Within BEEF-vdW on rev-vdW-DF2 geometries, an ordered monolayer of the amine C6H7N (R-NH2 → RNH2*, R = phenyl) on bare Al(111) surface (3.63 molecules per nm², 1 per cell) (remark: this kind of calculation missed its lab check; such changes were mostly too negative; a thicker slab binds a little more weakly) is found to have a work function shift relative to the uncoated surface of -1.78 eV. Within PBEsol on r²SCAN+rVV10 geometries, a shorted capacitor of wurtzite Al0.75Y0.25N (0001) between N-ended HfN(111) electrodes (8 cation planes thick, ordered alloy with zigzag chains of the rarer cation, rock-salt HfN strained to fit the film, abrupt single-domain model) (remark: the same calculation in r2SCAN+rVV10 missed its lab check; an electrode reconstructed; includes any change in the interface's bonding) is found to have a change in electron barrier height on polarisation reversal (pointing away from the electrode minus towards it) of 0.72 eV.